| Crystal | Symmetry | System | expt. | Method | Remark | Result |
|---|---|---|---|---|---|---|
| Nb$_{2}$W$_{3}$MoC$_{6}$ | Pmm2 | neutral point defect V$_\text{C}$ (site 3 of 6), 48 atoms per supercell | - | r2SCAN meta-GGA | - | average outward relaxation of the first-neighbor shell around the defect 0.025 Å; greatest distance moved by any host atom 0.053 Å |
| Hf3GeCN | P-3m1 | - | - | DFT (PBEsol) | - | N(E) within ~0.4 eV of E$_{F}$ 0.299 states/eV per atom |
| (001)-oriented low-temperature orthorhombic NaCN surface | Pmmn | 9.7-Å-thick slab | - | DFT (PBEsol) | - | ionization potential (IP) 7.02 eV |
| Cd2OSe | I-42d | - | - | r2SCAN meta-GGA | - | lattice constant a 5.623 Å; c lattice constant 11.01 Å; crystal density 6.103 g/cc; average distance from each atom to its closest neighbor 2.328 Å; mean separation ⟨d⟩ between selenium and its 4 closest neighbors 2.655 Å |
| (010)-oriented RbLiCdS$_{2}$ surface | C2/m | 4.2-Å-thick slab | - | HSE06 hybrid DFT | - | calculated E$_{gap}$ 3.35 eV |
| TlZnCl$_{3}$ | C2/m | - | - | r2SCAN meta-GGA | - | calculated largest energy gap near the Fermi level 4.348 eV; calculated E$_{LUMO}$ − E$_{HOMO}$ 4.348 eV |
| Cd2HgS3 | Cmc21 | - | - | Stillinger-Weber (force field) | - | volume 24.9 Å3/atom |
| Cd2SeS | P3m1 | - | - | Stillinger-Weber (force field) | - | volume 26.2 Å3/atom |
| MnGaGe | P4/nmm | - | ordered moment = 1.66 μB (Cu2Sb type, for Mn, M(I) site) | DFT (PBEsol) | - | N(E) within ~0.4 eV of E$_{F}$ 0.590 states/eV per atom; degree of spin polarisation around E$_{F}$ -39.12 %; largest single-site spin moment (m$_{max}$) 1.787 Bohr magnetons |
| CaAu$_{10}$Ag$_{2}$ | P$\bar{1}$ | point defect Mg$_\text{Ag}$, 1 of 4 replaced | - | r2SCAN+SOC | doubtful: it includes the strain energy of another functional's geometry | substitution energy -1.27 eV |
| TaPt$_{6}$Ga | P4/mmm | neutral point defect Ta$_\text{Ga}$, vs. pure elements, 32 atoms/cell | - | r2SCAN meta-GGA | - | E$_{f}$ 0.09 eV |
| PbRuTeO6 | P312 | (11-20) surface, 7.9 Å film | - | DFT (PBEsol) | - | average distance from each atom to its closest neighbor 1.918 Å; separation of the film's two opposite outermost atomic planes 7.753 Å; minimum interatomic distance 1.684 Å |
| palmierite-type Ba$_{3}$Nb$_{2}$O$_{8}$ | - | point defect Rh$_\text{Nb}$, 1 of 4 replaced | - | HSE12 | doubtful | calculated largest energy gap near the Fermi level 3.158 eV |
| Fe2Pt9Zn | P4/mmm | neutral Fe-on-Pt antisite (site 1 of 4), 48-atom cell, from the pure elements | - | r2SCAN+rVV10 | doubtful: it includes the strain energy of another functional's geometry | E$_{f}$ -0.20 eV |
| Ca3Pt4Ga2 | C2/m | (001) surface, 16.9 Å film | - | HSE06 hybrid DFT | - | work function 2.90 eV |
| c-Zr$_{3}$N$_{4}$ | - | point defect Mg$_\text{Zr}$, 1 of 12 replaced | - | DFT (PBEsol) | doubtful | substitution energy 4.40 eV |
| Sr2Ag2ZrS5 | C2/m | (010) surface, 5.8 Å film | - | optB88-vdW | - | CBM depth below vacuum 4.72 eV |
| Sn5S6 | C2/m | (010) surface, 11.2 Å film | - | r2SCAN+D3(BJ) | - | CBM depth below vacuum 4.36 eV |
| Ga$_{8}$AsN$_{7}$ | Fm$\bar{3}$m | - | - | r2SCAN meta-GGA | - | volume 10.6 Å3/atom |
| GaAl$_{3}$As$_{4}$ | R3m | neutral point defect V$_\text{As}$ (site 6 of 8), 48 atoms per supercell | undoped Ga0.25Al0.75As (alloy, F-43m): band gap = 2.0 eV (300 K, indirect, Schottky barrier photoresponse) | HSE03 | doubtful | calculated largest energy gap near the Fermi level 0.537 eV; net spin magnetization integrated over the cell 1 Bohr magnetons; largest single-site spin moment (m$_{max}$) 0.104 Bohr magnetons |
| Ta$_{6}$Al$_{7}$ | R$\bar{3}$m | - | - | r2SCAN meta-GGA | - | volume 16.1 Å3/atom |
| HfSnS$_{2}$Te$_{2}$ | P3m1 | neutral point defect V$_\text{Sn}$ (next to 6 S), vs. pure elements, 36 atoms/cell | - | DFT-LDA | doubtful: it includes the strain energy of another functional's geometry | E$_{f}$ 5.95 eV |
| PdNb2Te4Se2 | Cm | - | - | r2SCAN meta-GGA | - | N(E) within ~0.4 eV of E$_{F}$ 0.254 states/eV per atom |
| SrB$_{2}$C$_{2}$ | - | (100) slab, approximately 8 Å in thickness, {110}-oriented in the parent tetragonal frame, gallium in place of the outermost boron | - | HSE06 hybrid DFT | - | work function 4.09 eV |